Simulation summary

[r2SCAN+rVV10] orthorhombic Ba₃OPt (space group Pnma): total magnetic moment per atom = 0.00 μ_B/atom
[r2SCAN+rVV10] hexagonal AuBaLa (space group P6₃/mmc): total magnetic moment per atom = 0.00 μ_B/atom